Calculated properties

Calculations on the (100) surface of PuPt2Si2 (P4/nmm) (8.4 Å film) with SOGGA (remark: not the ground state) yield a magnetic moment per atom of 1.0 Bohr magnetons per atom.